DFT-r2SCAN run on a-InGaZnO₄, In atom (neighbours O at 2.08, 2.09, 2.17, 2.22, 2.25 and 2.29 Å; nearest metal Zn at 3.13 Å; 5.13 Å from the defect) at interstitial H (charge 0; as H on metal; nearest metals Zn at 1.7 Å, Zn at 1.7 Å, Ga at 3.1 Å, Ga at 3.2 Å and Zn at 3.4 Å) (remark: a learned potential made the glass; the structure isn't a minimum in HSE06; this form is never the stable one in HSE06) finished: s-orbital spin population in the atom's PAW sphere = -0.001 electrons, p component of the local spin magnetization in the PAW sphere = -0.001 electrons, d-projected spin population within the atomic PAW sphere = 0.001 electrons
LAK on r2SCAN geometries run on a-In–Ga–Zn–O with cation ratio In:Ga:Zn = 2:2:1, Zn atom (neighbours O at 1.94, 1.97, 1.98 and 2.00 Å; nearest metal Zn at 2.94 Å; 2.9 Å from the defect) at interstitial H (charge 0; as H on metal; nearest metals Zn at 2.0 Å, Zn at 2.1 Å, Ga at 2.8 Å, Zn at 2.9 Å and Ga at 3.0 Å) (remark: a learned potential made the glass; this form is never the stable one in HSE06) finished: s-orbital spin population in the atom's PAW sphere = -0.001 electrons, p component of the local spin magnetization in the PAW sphere = -0.001 electrons, d-projected spin population within the atomic PAW sphere = 0.000 electrons
LAK on r2SCAN geometries run on amorphous In-Ga-Zn oxide (In:Ga:Zn = 4:1:1), In atom (neighbours O at 2.11, 2.11, 2.12, 2.14 and 2.22 Å; nearest metal In at 3.25 Å; 2.69 Å from the defect) at interstitial H (charge 0; as H on metal; nearest metals Zn at 1.7 Å, In at 2.5 Å, In at 2.7 Å, Zn at 2.9 Å and In at 3.1 Å) (remark: a learned potential made the glass; the structure isn't a minimum in HSE06; this form is never the stable one in HSE06) finished: s-orbital spin population in the atom's PAW sphere = -0.003 electrons, p component of the local spin magnetization in the PAW sphere = -0.004 electrons, d-projected spin population within the atomic PAW sphere = -0.001 electrons
DFT-r2SCAN run on amorphous In-Zn-O with In:Zn = 1:3, H atom (neighbours Zn at 1.72 Å (which has 4 O), Zn at 2.02 Å (4 O), Zn at 2.02 Å (4 O); nearest O at 2.13 and 2.39 Å) with the most spin in its sphere at interstitial H (charge 0; as H on metal; nearest metals Zn at 1.7 Å, Zn at 2.0 Å, Zn at 2.0 Å, Zn at 2.7 Å and Zn at 3.1 Å) (remark: a learned potential made the glass; the structure isn't a minimum in HSE06; this form is never the stable one in HSE06) finished: s-orbital spin population in the atom's PAW sphere = 0.182 electrons